First-principles data

DFT (r2SCAN) run on excess fluorine atom in a-Ru₅₀Ta₅₀, in one cell, at the most stable site, with nearby atoms Ta 2.15, Ta 2.16, Ru 2.28, Ta 2.28, Ta 2.68 Å away (remark: a learned potential made the glass) finished: vibrational frequency of F in the fixed host (lowest of three modes) = 252 cm⁻¹, vibrational frequency of F in the fixed host (middle of three modes) = 327 cm⁻¹, vibrational frequency of F in the fixed host (highest of three modes) = 346 cm⁻¹
r2SCAN+rVV10 on rev-vdW-DF2 geometries run on clean ruthenium (0001) surface, ordered monolayer of the phosphonic acid C8H19O3P (R-PO(OH)2 → RPO3* + H2, R = octyl), 3.97 molecules per nm², 1 per cell (remark: not checked against measurements) finished: reaction energy per molecule (from the uncoated surface and the gas, negative if favourable) = -2.77 eV, work function of the uncoated surface = 5.17 eV